First-principles data

## α-cristobalite SiO2(101) with 2.4 OSiMe3 and 2.4 OH per nm², etch step (*O)Si(CH3)3 + HF(g) + HF(g) → (*O)SiF(CH3)2 + CH4(g) + HF(g) (HF replacing CH3, with a second HF as the proton's relay), 1.63 nm² cell
rev-vdW-DF2//r2SCAN+rVV10 results
remark: not checked against measurements; a better way to the gas may need less
desorption energy of both gaseous products: 0.42 eV